Calculated properties

* L12 Fe$_3$Ge: PBEsol magnetic moment 1.57 μB per atom; vs expt.: saturation moment per atom 1.65 μB (cubic L1_2 (ε1), 0 K)